Calculated properties

Formula	Case	Functional	Remark	Result
bare RuAl(110)	surface Ru atom (bonded to 6 Al and 4 Ru, and to 2 Cl of the adsorbate; 0.1 Å above the adsorbate-free surface's top heavy atom) beside reacted Si2Cl6 (split into Cl3Si2 (on Ru) and 3 × Cl (on Al and Ru)), coverage 1.00 per nm²	PBEsol ΔSCF on r2SCAN+rVV10 geometries	its lab check passed, but had no case like this; its calibration, in a metal, may not carry over; other products may be lower	Ru 3d5/2 binding energy (referenced to the Fermi level, calibrated to one measured line) 278.98 eV
clean Ru(0001) surface	surface Ru atom (bonded to 9 Ru, and to W of the adsorbate; level with the adsorbate-free surface's top heavy atom) beside reacted WOCl4 (split into Cl3OW (on Ru) and Cl (on Ru)), surface concentration Γ = 0.99 nm⁻²	RPBE ΔSCF on r2SCAN+rVV10 geometries	its lab check passed, but had no case like this; other products may be lower	Ru 3d5/2 binding energy (referenced to the Fermi level, calibrated to one measured line) 279.70 eV; XPS chemical shift of Ru 3d5/2 from the substrate component -0.30 eV